Simulation summary

Crystal; Symmetry; Case; Method; Remark; Formation energy [eV]
macedonite (TiPbO3); -; neutral point defect Vac_Pb, under +2% of biaxial strain in the (001) plane, 40-atom cell, from the pure elements; SevenNet-0 (machine-learned potential); doubtful: it relaxed to a cell whose proportions differ from the given one's by over 8%; 3.46
cubic ordered Ga0.75Al0.25N; P-43m; neutral point defect Ga_Al, 32-atom cell, from the pure elements; PET-OMat-S (machine-learned potential); -; 1.85
monoclinic ordered Mg0.4Zn0.6S; Cm; neutral point defect Mg_Zn (site 3 of 3), 30-atom cell, from the pure elements; LAK; doubtful: it includes the strain energy of another functional's geometry; -1.11
tetragonal SnInLa4Ge4; P4/m; neutral point defect Sn_Ge, 30-atom cell, from the pure elements; PBE+D3(BJ); doubtful: it includes the strain energy of another functional's geometry; 0.23
orthorhombic Mo2WTaSe8; Pmm2; neutral point defect Vac_Mo (site 1 of 2), 24-atom cell, from the pure elements; PET-OMat-S (machine-learned potential); doubtful: it includes the strain energy of another functional's geometry; 3.98
kotoite-type Mg3B2O6; -; neutral point defect H_i, 44-atom cell, from the pure elements; GGA-PBE; doubtful: it includes the strain energy of another functional's geometry; 3.16
trigonal BiGaInAg9; P3; neutral point defect Vac_Ag (next to 8 Ag, 1 Bi, 1 Ga and 2 In), 36-atom cell, from the pure elements; GGA-PBE; -; 0.46
trigonal AlGa2Sb3; P3m1; neutral point defect Vac_Al, 24-atom cell, from the pure elements; MACE-MPA-0+D3(BJ) (machine-learned potential); -; 1.45
orthorhombic Ga2Rh5As; Pbam; neutral point defect Vac_Rh (next to 2 As, 4 Ga and 8 Rh), 32-atom cell, from the pure elements; GGA-PBE; doubtful: it includes the strain energy of another functional's geometry; 0.76
tetragonal ZrNbO4; P-4m2; neutral point defect Zr_i, 24-atom cell, from the pure elements; GGA-PBE; doubtful: it includes the strain energy of another functional's geometry; 1.33
chlorargyrite (AgCl); -; neutral point defect Vac_Cl, 32-atom cell, Ag-rich; r²SCAN; -; 0.96
monoclinic PdPtSe2S2; P21; neutral point defect Vac_Se (site 1 of 2), 24-atom cell, from the pure elements; r²SCAN; doubtful: it includes the strain energy of another functional's geometry; 2.50
sinoite (Si2N2O); -; neutral point defect Vac_Si, 30-atom cell, from the pure elements; GGA-PBEsol; -; 13.23
zinc-blende GaP; F-43m; neutral point defect Vac_Ga, 32-atom cell, P-rich; PBE+D3; -; 3.50
tetragonal Ga2InP3; I-4m2; neutral point defect P_Ga, 30-atom cell, from the pure elements; PET-OMat-S (machine-learned potential); -; 2.52
trigonal AlCaAs; P3m1; neutral point defect Vac_As, 27-atom cell, from the pure elements; LAK; doubtful: it includes the strain energy of another functional's geometry; 2.68